Simulation summary

LAK run on SrAuCuGe₂ (I4̄m2) finished: electronic DOS in a window of about ±0.2 eV centered on the Fermi energy = 0.299 states/eV per atom
MN12-L run on LaPdGa₂Si (I4mm) finished: electronic DOS in a window of about ±0.2 eV centered on the Fermi energy = 0.335 states/eV per atom
DFT-PBEsol run on VW5Sn2 (P-4m2) finished: electronic DOS in a window of about ±0.2 eV centered on the Fermi energy = 0.545 states/eV per atom
r2SCAN-L run on AuAl (P213) finished: electronic DOS in a window of about ±0.2 eV centered on the Fermi energy = 0.200 states/eV per atom
MGGAC run on SnGeTe₃ (P3̄1m), -2% isotropic strain within the (0001) plane finished: electronic DOS in a window of about ±0.2 eV centered on the Fermi energy = 0.297 states/eV per atom
N12-SX run on L10 FeNi (P4/mmm), +2.4% uniaxial strain along [001] finished: electronic DOS in a window of about ±0.2 eV centered on the Fermi energy = 0.361 states/eV per atom, spin polarization around the Fermi energy = -46.68 %, largest local spin magnetic moment μ_spin = 2.809 Bohr magnetons [experiment: unstrained Fe0.5Ni0.5 (alloy, Fm-3m): ordered moment 2.6 μB (for Fe, neutron diffraction and magnetometry)]
M06-SX run on Hf2RuPt3Si4 (P-4m2), at 15 GPa finished: electronic DOS in a window of about ±0.2 eV centered on the Fermi energy = 0.212 states/eV per atom
hybrid DFT (HSE06) run on Pt₃In (I4/mmm) finished: electronic DOS in a window of about ±0.2 eV centered on the Fermi energy = 0.557 states/eV per atom, ⟨v_F⟩ = 5.177 10⁵ m/s, Voigt–Reuss–Hill shear modulus = 48.41 GPa, aggregate Young's modulus Y (VRH) = 134.9 GPa, single-crystal elastic constant C11 = 258.9 GPa, single-crystal elastic constant C12 = 164.9 GPa
DFT (r2SCAN) run on CuTi₄Al₅ (P4/mmm), strained +1.5% in shear between [001] and [110] finished: electronic DOS in a window of about ±0.2 eV centered on the Fermi energy = 0.653 states/eV per atom, strain energy E_s = 1.342 meV per atom, shear stress τ = 1.857 GPa
DFT (LDA) run on Fe3CoPt2 (P2/m), -3.6% biaxial strain in the (010) plane finished: electronic DOS in a window of about ±0.2 eV centered on the Fermi energy = 0.628 states/eV per atom, spin polarization around the Fermi energy = -36.98 %, largest local spin magnetic moment μ_spin = 2.723 Bohr magnetons
DFT-PBEsol run on Ba₂Ca₂LiZn (Amm2) finished: electronic DOS in a window of about ±0.2 eV centered on the Fermi energy = 1.048 states/eV per atom
rSCAN run on MnPt₃ (P4/mmm) (remark: not the ground state) finished: electronic DOS in a window of about ±0.2 eV centered on the Fermi energy = 0.913 states/eV per atom, ⟨v_F⟩ = 4.368 10⁵ m/s, spin polarization around the Fermi energy = 33.62 %, largest local spin magnetic moment μ_spin = 3.977 Bohr magnetons [experiment: MnPt3 (Cu3Au type, Pm-3m): ordered moment 3.6 μB (for Mn, 77 K, neutron diffraction and magnetization)]
MS1 run on CeCoSb₂ (P4/nmm) finished: electronic DOS in a window of about ±0.2 eV centered on the Fermi energy = 1.050 states/eV per atom, spin polarization around the Fermi energy = 27.29 %, largest local spin magnetic moment μ_spin = 1.238 Bohr magnetons
r2SCAN+rVV10 run on FeCoPCl (Pmm2) finished: electronic DOS in a window of about ±0.2 eV centered on the Fermi energy = 0.616 states/eV per atom, ⟨v_F⟩ = 2.449 10⁵ m/s
DFT-PBEsol run on WMo₇ (Fm3̄m) finished: electronic DOS in a window of about ±0.2 eV centered on the Fermi energy = 1.250 states/eV per atom
DFT (r2SCAN) run on D019 Ti₃Sn finished: electronic DOS in a window of about ±0.2 eV centered on the Fermi energy = 1.007 states/eV per atom